Calculated properties

amorphous InGaZnO4 (cooled at 270 K/ps), Zn atom (bonded to 4 O at 1.90 to 2.00 Å), defect-free, quenched sample 1 by r2SCAN meta-GGA (remark: such values missed their lab check; a learned potential made the glass) → ⁶⁷Zn C_Q -21.4 MHz, electric field gradient asymmetry parameter 0.51
gas-phase reaction Al(acac)3 + NH3 → Al(NH2)(acac)2 + Hacac, acac: acetylacetonato by PBE0-D3(BJ)//ωB97M-V (remark: not checked against measurements; the barrier from the reactants' complex may be much higher) → ΔH^‡ at 298 K for one step, referenced to isolated reactants 126.2 kJ mol⁻¹
hexagonal wurtzite ZnO with 2.08% anion-site S doping, Zn48O47S supercell, zero stress by r²SCAN+rVV10 → mass per unit volume 5.736 g/cm^3, effective IR-active phonon frequency for E ⊥ c 401 cm^-1, effective polar phonon frequency parallel to c 380 cm^-1
hexagonal TaSi2 (P6222), shear displacement by [0001] across the (01-10) plane, interplanar spacing 0.66 Å at the slip plane by LDA on r²SCAN geometries (remark: not checked against measurements) → γ_us (normal relaxation only) 3253 mJ/m²
SiCl3CH3* -> SiCl2CH3* + Cl* on PtSi(011) with Si termination, in the b < a < c setting by harmonic transition-state theory on RPBE//rev-vdW-DF2 → log10 of the reverse rate coefficient in s⁻¹ per surface site at 300 °C, for unit coverages of the reacting species -5.6, reactive sticking coefficient at 300 °C (log10) -13.6
AlN, Cl-for-N substitution, 1×10²⁰ cm⁻³ of defects in the +2 charge state, neglecting phonon-carrier scattering by PBEsol (partly with r²SCAN force constants) + T-matrix and Boltzmann transport (remark: the same calculation in r2SCAN missed its lab check on dopants that give free carriers; the defect's scattering is probably a little low) → mean phonon-defect scattering rate at 2 THz (force-constant perturbation only) 0.25 ns⁻¹, mean phonon-defect scattering rate at 3 THz (force-constant perturbation only) 1.6 ns⁻¹, mean phonon-defect scattering rate at 4 THz (force-constant perturbation only) 8.4 ns⁻¹, mean phonon-defect scattering rate at 6 THz (force-constant perturbation only) 140 ns⁻¹, mean phonon-defect scattering rate at 8 THz (force-constant perturbation only) 140 ns⁻¹, mean phonon-defect scattering rate at 12 THz (force-constant perturbation only) 110 ns⁻¹
splitting of chemisorbed PH2 into adsorbed PH and a hydrogen adatom on Al-terminated θ-CuAl2(001) by rev-vdW-DF2 → r(P···H) of the scissile bond in the transition structure 1.64 Å, TS imaginary mode frequency with a frozen slab (absolute value) 345 cm^-1, q_Bader(ads) at the TS -1.29 e, ZPVE correction to the forward barrier height -0.11 eV
the reaction Ru(CO)4* + O* → Ru(CO)3* + CO2* on Ru(0001) by r²SCAN+rVV10//rev-vdW-DF2 (remark: the same calculation in rev-vdW-DF2 missed its lab check; only an estimate, as no saddle converged) → ΔE‡ from the separately adsorbed reactants 1.88 eV
amorphous In-Ga mixed oxide with a molar In-to-Ga ratio of 1:5, O atom (bonded to 3 Ga at 1.83 to 1.90 Å), defect-free quenched configuration #2 by HSE06 on r²SCAN geometries (remark: such values missed their lab check; a learned potential made the glass) → electric quadrupole coupling constant C_Q of the O-17 nucleus 5.83 MHz
gaseous BMe2(iPr), name: isopropyldimethylborane by CCSD(T)//ωB97X-D3(BJ) → vertical IP 10.10 eV, adiabatic ionization energy (AIE) 9.04 eV
Ru(C6H5O3)(H2O)4²⁺ (aq), octahedral, doublet, ligand bound by 1 carbonyl O and 1 phenolic O; ligand, in any protonation state: maltolate by B3LYP-D4/C-PCM with 12 explicit outer waters → mean bond length from Ru to the ligand's phenolic O 1.984 Å, mean bond length from Ru to the ligand's carbonyl O 2.060 Å, mean Ru–O(water) bond distance 2.075 Å, count of donated hydrogen bonds to outer-sphere water 8, number of H-bonds accepted by the solute from the outer waters 4
second transition state in the aqueous cleavage of the Hf-O bond of Hf(OH)3-OZr(OH)3 (a cluster model of doped or mixed HfO2) by HF, 3 further explicit waters, etchant at 1 mol/L, a path on which the metal first binds the new group; at this point: Hf-O breaks by ωB97M-V/SMD//B3LYP-D4 → Hf–O(leaving group) Wiberg bond index 0.05, IAO atomic charge at the Hf centre 1.80 e, charge of the departing O atom in the intrinsic atomic orbital basis -0.85 e